We ran PBEsol on TiNb5C3 (P31m) and found that its formation energy per atom is -0.6 eV/atom. When Ir2TiAl4 (R-3m) is calculated with TM (remark: doubtful: it includes the strain energy of another functional's geometry), the formation energy per atom is -0.7 eV/atom.